DFT results

Calculations on a neutral Al vacancy (site 3 of 3) in Hf2CoAl8 (P4/mmm) (33-atom cell) with DFT (LDA) yield a mean density of states in a window of roughly ±0.4 eV centred on E_F of 0.375 states/eV per atom.
Calculations on a stannite Cu2FeSnS4(100) slab (thickness t = 8.1 Å) with PBEsol+SOC (remark: not the ground state) yield a magnetic moment per atom of 0.49 μB/atom.